Computed values

Calculations on Ruddlesden-Popper Ba2SnO4 (I4/mmm) (gap: HSE06, wavelength: 470, thickness: 500) with r2SCAN with independent particles and HSE06's gap, at 470 nm yield a refractive index at 470 nm (for photon energies below the direct gap) of 1.998 and an optical birefringence at λ = 470 nm (provided ħω is below the direct bandgap) of 0.042.